Simulation summary

At the r2SCAN meta-GGA level, MnNiAs (Pnma) shows a net magnetic moment μ of 1.3 μB per atom. At the r2SCAN meta-GGA level, AgO (C2/m) shows a net magnetic moment μ of 0.0 μB per atom. According to r2SCAN+rVV10, RbIn5Te8 (I-4m2) has a net magnetic moment μ of 0.0 μB per atom. According to r2SCAN meta-GGA, Mg2RuPdIn2 (P4_2/nnm) has a net magnetic moment μ of 0.0 μB per atom. At the r2SCAN meta-GGA level, Y8O7 (Fm-3m) shows a net magnetic moment μ of 0.0 μB per atom. At the r2SCAN meta-GGA level, CsW3Br3Cl4 (R3) shows a net magnetic moment μ of 0.0 μB per atom. According to DFT (PBEsol), thallium indium disulfide-II has a net magnetic moment μ of 0.0 μB per atom. According to r2SCAN meta-GGA, Li2CuSb (F-43m) has a net magnetic moment μ of 0.0 μB per atom. According to r2SCAN meta-GGA, LuScGe2 (Pmmn) has a net magnetic moment μ of 0.0 μB per atom. At the r2SCAN+rVV10 level, BaCeAs2 (Fd-3m) shows a net magnetic moment μ of 0.0 μB per atom. According to HSE06 hybrid DFT, kyanite-type Al2GeO5 (P-1) has a net magnetic moment μ of 0.0 μB per atom. At the r2SCAN meta-GGA level, Li2Ba4SrGa2P4H2S2 (Pc) shows a net magnetic moment μ of 0.0 μB per atom. According to r2SCAN meta-GGA, Ti5Ge3 (P6_3/mcm) has a net magnetic moment μ of 0.0 μB per atom. At the r2SCAN+rVV10 level, ZnCN2 (R-3m) shows a net magnetic moment μ of 0.0 μB per atom. According to r2SCAN meta-GGA, CuNiVO4 (Cmcm) has a net magnetic moment μ of 0.0 μB per atom. According to r2SCAN meta-GGA, Be3Si2O7 (P2_1) has a net magnetic moment μ of 0.0 μB per atom. According to r2SCAN+rVV10, CuTeSeBr (P2_1/c) has a net magnetic moment μ of 0.0 μB per atom. At the DFT (PBEsol) level, Ti2CoRu2IrAl2 (R3m) shows a net magnetic moment μ of 0.0 μB per atom. At the r2SCAN meta-GGA level, NiCrTiS4 (Imma) shows a net magnetic moment μ of 0.3 μB per atom. At the r2SCAN+D4 level, Hg2S2O7 (C2) shows a net magnetic moment μ of 0.0 μB per atom. According to r2SCAN+rVV10, Na3SnBi2 (C2/m) has a net magnetic moment μ of 0.0 μB per atom. At the r2SCAN+U level, Pb2FeTaO6 (I4mm) shows a net magnetic moment μ of 0.0 μB per atom. At the r2SCAN+rVV10 level, SbAs3 (R3) shows a net magnetic moment μ of 0.0 μB per atom. According to HSE06 hybrid DFT, NaLiZn4In2Te8 (P-4) has a net magnetic moment μ of 0.0 μB per atom. At the r2SCAN meta-GGA level, ScGa2Al (P4/mmm) shows a net magnetic moment μ of 0.0 μB per atom. At the HSE06 hybrid DFT level, ordered In0.25Ga0.75N (P6_3mc) shows a net magnetic moment μ of 0.0 μB per atom. According to r2SCAN meta-GGA, V3CAs (Cmcm) has a net magnetic moment μ of 0.0 μB per atom. At the r2SCAN meta-GGA level, Sr2AgInP2H2 (Pccm) shows a net magnetic moment μ of 0.0 μB per atom. At the r2SCAN meta-GGA level, Lu3HfPt4Sn4 (I-42m) shows a net magnetic moment μ of 0.0 μB per atom. According to r2SCAN meta-GGA, ScZrTiB6 (P-6m2) has a net magnetic moment μ of 0.0 μB per atom. According to r2SCAN+U, K7Ba5Cu7O12 (Amm2) has a net magnetic moment μ of 0.0 μB per atom. At the HSE06 hybrid DFT level, cuprous sulfide (Cu2S) (Pn-3m) shows a net magnetic moment μ of 0.0 μB per atom.